an unsupported (001) nanosheet of 6 cation layers taken from the θ polymorph of Al2O3 (C2/m) (2×1 slab with H2O adsorbed on both sides, 3 per 34 Å² on each, indexed to a 11.8 × 2.9 × 5.6 Å cell) was studied in one-shot HSE06 on r2SCAN+rVV10 orbitals and geometries (remark: not checked against measurements; some molecules are loosely bound and turn easily; sensitive to the arrangement of H), where its change in ionization potential relative to the bare film (from the bulk VBM, averaged over both surfaces) equals -2.98 eV. Within r2SCAN+rVV10, a freestanding (010)-oriented Hf0.5Zr0.5O2 thin film 2 cation layers thick, cut from the ferroelectric orthorhombic Pca2_1 phase (polar along c, Hf and Zr ordered in alternate layers, after adsorption of 2 H2O on each face of the 27 Å² cell) (remark: not checked against measurements; the bare film is only metastable; sensitive to the arrangement of H) is found to have a change in ionization potential relative to the bare film (from the bulk VBM, averaged over both surfaces) of -0.26 eV. a free-standing (010) film of 6 cation layers cut from polar orthorhombic (Pca21) ZrO2 (polar axis c, with 2 × (O replaced by NH) on each face per 27 Å² cell) was studied in r2SCAN+rVV10 (remark: not checked against measurements; the bare film is only metastable; sensitive to the arrangement of H), where its change in ionization potential relative to the bare film (from the bulk VBM, averaged over both surfaces) equals -1.46 eV. Within one-shot HSE06 on r2SCAN+rVV10 orbitals and geometries, a free-standing α-PbO2-type (Pbcn) GeO2(100) slab with 6 cation layers (indexed with a = 4.3 Å, b = 5.3 Å, c = 4.8 Å, coverage of 1 HF per 25 Å² on each surface) (remark: not checked against measurements; sensitive to the arrangement of H) is found to have a change in ionization potential relative to the bare film (from the bulk VBM, averaged over both surfaces) of -0.17 eV. Within one-shot HSE06 on r2SCAN+rVV10 orbitals and geometries, a freestanding (011)-oriented HfO2 thin film 8 cation layers thick, cut from the ferroelectric orthorhombic Pca2_1 phase (polarization along c, fluorine substituted for oxygen 2:1 on both surfaces, 3 O replaced per surface per 37 Å² cell) (remark: not checked against measurements; the bare film is only metastable) is found to have a change in ionization potential relative to the bare film (from the bulk VBM, averaged over both surfaces) of 2.98 eV.